crystal  space group  theory  nearest-neighbour Co–Se distance [Å]  nearest-neighbour V–Se distance [Å]
Co$_{3}$VSe$_{4}$  R3m, #160  r²SCAN  2.35  2.37